| crystal | symmetry | system | theory | remark | result |
|---|---|---|---|---|---|
| monoclinic ZrO2 | - | nearest-neighbor C_O–Ge_Zr pair, charge +1, spin 1/2, on the O site with 4 Zr at a mean 2.21 Å, about C1 symmetry, nucleus: Zr with 7 O at 2.01 to 2.43 Å, 3.39 Å from the atom with the most spin | DD-PBE0 on HSE06 geometries | this charge is never the stable one | ⁹¹Zr quadrupole coupling constant C_Q -39.7 MHz; ∫(ρ↑ − ρ↓) dV over the atom's Voronoi cell 0.007 electrons |
| ordered Hf0.5Zr0.5O2 | Pc | nearest-neighbor F_O–Ti_Hf pair, polar orthorhombic phase, Hf and Zr in alternate (001) planes, charge 0, spin 1/2, on the O site with 2 Hf and 1 Zr at a mean 2.11 Å, about C1 symmetry, nucleus: Zr with 7 O at 2.04 to 2.25 Å, 3.35 Å from the atom with the most spin | DD-PBE0 on HSE06 geometries | not checked against measurements | ⁹¹Zr quadrupole coupling constant C_Q 16.1 MHz |